Simulation summary

clean AlN(11-20), reaction Mg (adatom) + Al (top layer) → Mg (top layer) + Al (adatom) (incorporation of an adatom), 1.07 nm² cell by HSE06-D3(BJ)//r²SCAN+rVV10 (remark: not checked against measurements) -> energy change on incorporation (negative if favorable) 0.64 eV
gas-phase electron–C2H3Cl collision process yielding the CH2CCl⁺ fragment ion, a neutral H atom and 2 free electrons, parent molecule: chloroethylene by B2GP-PLYP-D3(BJ)//ωB97X-D3(BJ) (remark: this method's mean absolute error is over its lab check's limit) -> thermochemical threshold at 0 K 12.66 eV
Sb single atom + V_Se(top) in free-standing 1H-MoSe2 monolayer, adatom arriving from the upper side, at its relaxed position, 80-atom periodic layer by HSE06+rVV10 on r²SCAN+rVV10 geometries -> HOMO energy relative to the vacuum level on the atom's side -5.73 eV, lowest unoccupied level relative to vacuum on the atom side -5.17 eV
gas-phase reaction Ta(OH)⁻ → Ta + OH⁻ by ωB97M-V//ωB97X-D3(BJ) (remark: not checked against measurements; includes a large, rough spin-orbit shift; an atom's spin-orbit lowering may be too small) -> D(0 K) 3.41 eV
3C-silicon carbide in F-43m, No. 216, oxygen interstitial migration, path: the lowest for long-range travel, charge 0 by DFT-r2SCAN (remark: depends on the cell's size; not checked against measurements) -> migration barrier E_m 2.84 eV, migration volume (positive if pressure raises the barrier) 0.6 Å^3, strain derivative of the migration barrier for biaxial strain in the (001) plane (tensile positive), minimum over orientations -38 meV/%, dE_m/dε for in-plane biaxial strain, (001) plane (ε > 0 in tension, max. over orientations) 41 meV/%, min. dE_m/dε over orientations (uniaxial stress ∥ [110], tensile ε > 0) -69 meV/%, largest (most positive) strain coefficient of the migration energy among orientations, under uniaxial tension along [110] 112 meV/%
Ti segregated at the fcc Ir Σ5 (210)[001] symmetric tilt GB, GB solute coverage = 1.21 atoms nm⁻² by DFT-PBEsol (remark: the same calculation in r2SCAN missed its lab check) -> most negative segregation energy among the sites, from the most stable site in bulk Ir (negative = attractive) -0.12 eV
zinc oxide (ZnO), Fe_Zn, charge +1, spin 5/2, about C3v symmetry, nucleus: O with 1 Fe at 1.90 Å and 3 Zn at 2.03 Å, 1.9 Å from the atom with the most spin, mean of 4 alike by DFT-HSE06 -> local p-channel spin population (PAW-sphere projection) 0.139 electrons
reaction Pt(CH3)2(cod)* → Pt(CH3)2* + cod* on Si-terminated PtSi(011) (axes b < a < c), cod: 1,5-cyclooctadiene by r²SCAN+rVV10//rev-vdW-DF2 (remark: this method puts whole depositions too far uphill; a pose with a barely broken bond is lower) -> surface reaction energy ΔE, each adsorbate in its own cell -1.00 eV
polar orthorhombic (Pca21) HfO2 with Sb on 18.8% of the cation sites and compensating vacancies on 4.69% of the O sites, stress-free, one quasi-random Hf26Sb6O61 cell, single domain, axis 1 the long one and 3 along the polarization as counted from fluorite by r²SCAN+rVV10 -> clamped-ion contribution to the piezoelectric constant e33 0.64 C/m2, relaxed-ion minus clamped-ion piezoelectric constant e33 -1.80 C/m2, clamped-ion C33 402 GPa
the reaction NH3* + O* → NH2* + OH* on Rh(211) by harmonic transition-state theory on optB88-vdW//rev-vdW-DF2 (remark: the same calculation in rev-vdW-DF2 missed its lab check on barriers) -> log10 k_b (s⁻¹ per site, unit coverages) at 300 °C 3.1
β-Si3N4 in P63/m, O on N's site next to a vacancy of N, charge +1, spin 1/2, on the N site with 3 Si at a mean 1.73 Å and the N site with 3 Si at a mean 1.74 Å, about Cs symmetry, nucleus: N with 3 Si at 1.71 to 1.75 Å, 3.6 Å from the atom with the most spin, mean of 2 alike by DFT-HSE06 (remark: this charge is never the stable one) -> local p-channel spin population (PAW-sphere projection) 0.014 electrons
amorphous InGaZnO4 generated with a cooling rate of 270 K/ps, 96 O atoms, defect-free quenched configuration #6 by LAK on r²SCAN geometries (remark: such values missed their lab check; a learned potential made the glass) -> overall mean magnitude of the ¹⁷O NMR quadrupolar coupling C_Q 3.56 MHz, ⟨abs(C_Q)⟩ of ¹⁷O over the 48 sites with 3 metal–O bonds each 4.44 MHz, ⟨abs(C_Q)⟩ of ¹⁷O over the 47 sites with 4 metal–O bonds each 2.65 MHz
vacant O site near the boundary between non-crystalline SiO2 and non-crystalline InGaZnO4, 6.4 Å into the amorphous InGaZnO4 from interface 1, total charge 0, reaction: the O vacancy + H2 → 2 H on its cations by RPBE + transition-state theory with a kT/h prefactor (remark: one path at one site in one model; may include a change elsewhere in the stack; not checked against measurements) -> log10 of the ZPE-corrected reverse rate constant in s⁻¹ at 125 °C 1.2, log10 of the ZPE-corrected reverse rate constant in s⁻¹ at 400 °C 6.2
free-standing ZrO2 slab (parent phase: polar orthorhombic Pca21, orientation: (001), cation layers: 2), polar along c, both faces bare and identified by their as-cleaved polarity by r²SCAN+rVV10 (remark: this method missed its lab check; the film left that phase as it relaxed, and what it became depends on the search) -> relative change in interlayer spacing from the bulk value for cation layers 1 and 2 (layer 1 at the positive face of the polarisation) 8.6 %
aqueous cleavage of the Si-O bond of Si(OH)2(O⁻)-OSiH3 (a cluster model of SiO2 in an alkali) by F⁻, plus 3 explicit H2O, etchant conc. 1 M, proceeding associatively by ωB97M-V/C-PCM//B3LYP-D4 (remark: this method missed its lab check; continuum solvation is poor at so high a charge) -> Δ‡G at 25 °C (greatest increase from the reactants or any preceding local minimum) 49.5 kJ mol⁻¹, log10 of the per-bond transition state theory rate in s⁻¹ at 25 °C in 1 M etchant 4.1
α-cristobalite SiO2(101) with 2.4 OSiMe3 and 2.4 OH per nm², reaction O-H* + SiMe3(NMe2) → O-SiMe3* + HNMe2 (first ligand exchange), A = 1.63 nm² per surface cell by ωB97M-V//r²SCAN+rVV10 with a CCSD(T) cluster correction (remark: r2SCAN+rVV10 missed its lab check on barriers) -> transition-state energy relative to the adsorbed state 0.48 eV, ΔE_TS with reactants at infinite separation as reference -0.11 eV, backward barrier from the adsorbed products 1.10 eV, overall energy barrier including desorption (largest rise from any state to a later one) 0.48 eV